Simulation summary

TiPt2Cu(100) surface [I4/mmm], 3.9 Å film by TASK => density of states within about 0.2 eV of the Fermi level 0.726 states/eV per atom
Nb2CoNi3 [P6_3/mmc], Ru_Co, 1 in 6 by DFT-PBEsol => density of states within about 0.4 eV of the Fermi level 1.372 states/eV per atom, spin polarisation near the Fermi level -0.39 %, largest spin moment on one atom 0.602 μB
CdHg4Se2S3 [C2] by PET-OMAD-S (machine-learned potential) => volume 27 Å³ per atom
Co3Cu [Pmmn] by DFT-r2SCAN => longitudinal speed of sound in a polycrystal 5.875 km/s, transverse speed of sound in a polycrystal 3.046 km/s, elastic Debye temperature 457.3 K
Pb5SnS5Te [P3m1] by r²SCAN+rVV10 => lattice constant a 4.130 Å, lattice constant c 22.88 Å
YSc2Pd3(110) surface [P4/mmm], 7.1 Å film by HSEsol => theoretical band gap 0.0 eV
Zn3Al3AsP2S3 [Cm] by PET-OMat-S (machine-learned potential) => transverse speed of sound in a polycrystal 3.417 km/s, elastic Debye temperature 410.2 K
Pd2PtB2 [C2] by DFT-r2SCAN => density of states within about 0.4 eV of the Fermi level 0.155 states/eV per atom, shear modulus (Hill average) 66.02 GPa, Young's modulus (Hill average) 179.1 GPa, energy of mixing from Pt3B2 and Pd3B2 in the R-3c structure -22.86 meV/atom, Poisson's ratio (Hill average) 0.356, longitudinal speed of sound in a polycrystal 5.021 km/s
NiAs-type SnCu, As_Cu, 1 in 16 by optB88-vdW (remark: doubtful: it includes the strain energy of another functional's geometry) => substitution energy 0.4 eV
Mg4RhNi [P4/mmm], neutral Ni vacancy, 24-atom cell by DFT-HSE06 => density of states within about 0.4 eV of the Fermi level 0.338 states/eV per atom
CaH4O2Cl2 [C2/m] by DFT-PBEsol => median energy of the optical transitions 10.04 eV
Ba2ScZrO6 [Fm-3m], S substituting for O, 1 in 18 by TM => density of states within about 0.4 eV of the Fermi level 0.646 states/eV per atom